r2SCAN+rVV10 on r2SCAN geometries predicts that cleavage on the (0001) plane of HfB2 (space group P6/mmm) (AlB2-type structure, cut between atomic planes 1.74 Å apart, with B outermost on one side and Hf on the other) (remark: not checked against measurements; r2SCAN probably overstates the clean faces' magnetism) has a relaxed work of separation (both faces together, in the 1×1 cell) of 8.85 J/m², a rigid work of separation (both faces together, unrelaxed) of 9.06 J/m² and a peak traction (in rigid separation, estimated at r2SCAN's peak opening) of 53.4 GPa.

HSE06 on r2SCAN geometries predicts that cleavage along the (10-11) plane of rhombohedral LiTaO3 (space group R3c, no. 161) (LiNbO3-type, non-planar (corrugated) cut, the two halves interlocking by 0.60 Å, O-terminated on both sides) (remark: not checked against measurements; may depend on the slab's thickness; the slab may have begun to change phase, so it may depend on the thickness) has a relaxed work of separation (both faces together, in the 1×1 cell) of 2.69 J/m².

RPBE on rescaled r2SCAN geometries predicts that cleavage on the (001) plane of TiAl3 (space group I4/mmm) (D022 structure, cut between atomic planes 2.14 Å apart, with Al outermost on one side and Ti and Al on the other) (remark: not checked against measurements) has a relaxed work of separation (both faces together, in the 1×1 cell) of 3.36 J/m².

DFT-r2SCAN gives cleavage along a (100) plane doped with Fe at Mo sites in cubic Mo (space group Im-3m, no. 229) (Γ_Fe = 2.52 nm⁻² (1 per 4 primitive 2D cells), cell charge q = 0, cleaved between atomic planes spaced by 1.58 Å) (remark: not checked against measurements; not fully relaxed; r2SCAN probably overstates the clean faces' magnetism) a relaxed work of separation (both faces together) of 6.42 J/m².

DFT-r2SCAN predicts that cleavage along the (011) plane of orthorhombic TiSi (space group Pnma, no. 62) (FeB prototype, lattice setting b < c < a, cleavage between planes spaced 0.62 Å, both surfaces ending in Si) (remark: not checked against measurements; r2SCAN probably overstates the clean faces' magnetism) has a relaxed work of separation (both faces together, in the 1×1 cell) of 4.35 J/m², a rigid work of separation (both faces together, unrelaxed) of 4.51 J/m², a peak traction (in rigid separation) of 33.2 GPa, an opening at the peak traction of 0.65 Å and a rigid work of separation per broken bond of 0.81 eV.

DFT-r2SCAN gives cleavage along the (111) plane of cubic CdS (space group F-43m, no. 216) (cleaved between atomic layers 2.54 Å apart, one surface Cd-terminated and the other S-terminated) (remark: not checked against measurements; may depend on the slab's thickness) a relaxed work of separation (both faces together, in the 1×1 cell) of 2.31 J/m², a rigid work of separation (both faces together, unrelaxed) of 2.42 J/m² and a rigid work of separation per broken bond of 2.26 eV.

DFT-r2SCAN predicts that cleavage on the (111) plane of Ga2O3 (space group C2/m) (β-gallia-type structure, axes b < c < a, β = 104°, cut between atomic planes 1.16 Å apart, with O outermost on both sides) (remark: not checked against measurements; a lower structure may be missing) has a relaxed work of separation (both faces together, in the 1×1 cell) of 3.07 J/m².

r2SCAN+rVV10 on r2SCAN geometries gives cleavage on the (111) plane of CuPd (space group Pm-3m) (cut between atomic planes 0.86 Å apart, with Cu outermost on one side and Pd on the other) (remark: not checked against measurements) a relaxed work of separation (both faces together, in the 1×1 cell) of 4.45 J/m², a rigid work of separation (both faces together, unrelaxed) of 4.64 J/m² and a peak traction (in rigid separation, estimated at r2SCAN's peak opening) of 24.8 GPa.

DFT-r2SCAN gives cleavage along a (100) plane doped with Cd at Cu sites in cubic Cu (space group Fm-3m, no. 225) (Γ_Cd = 3.92 nm⁻² (1 per 4 primitive 2D cells), cell charge q = 0, cleaved between atomic planes spaced by 1.79 Å) (remark: not checked against measurements) a relaxed work of separation (both faces together) of 2.81 J/m².

DFT-r2SCAN predicts that cleavage on the (111) plane of TaN (space group Fm-3m) (cut between atomic planes 1.27 Å apart, with Ta outermost on one side and N on the other) (remark: not checked against measurements; in r2SCAN the structure is unstable, or nearly so, even before it's strained; may depend on the slab's thickness; the slab may have begun to change phase, so it may depend on the thickness; the clean faces are a reconstruction, which may need heat to form; the slab has begun to turn into another phase) has a relaxed work of separation (both faces together, in the 1×1 cell) of 2.67 J/m².

DFT-PBEsol gives cleavage through a sheet of As on Fe sites in the (100) plane of Fe (space group Im-3m) (3.22 As per nm² or 1 per 4 primitive cells of the plane, neutral cell, cut between atomic planes 1.39 Å apart) (remark: not checked against measurements) a relaxed work of separation (both faces together) of 5.28 J/m².

HSE06 on r2SCAN geometries predicts that cleavage along the (111) plane of cubic LiF (space group Fm-3m, no. 225) (cleaved between atomic layers 1.15 Å apart, one surface Li-terminated and the other F-terminated) (remark: not checked against measurements; a lower structure may be missing; may depend on the slab's thickness) has a relaxed work of separation (both faces together, in the 1×1 cell) of 9.85 J/m².